First-principles data

## rock-salt ScSb, (001) facet, slab thickness = 11.8 Å
GGA-PBEsol results
remark: doubtful: it includes the strain energy of another functional's geometry
surface energy: 0.66 J m-2

## Bi2 Sb1 Sc1 Se2 Te4 [Pm, monoclinic], sheet, layer count 1
HSE results
remark: doubtful
ionization potential: 5.69 eV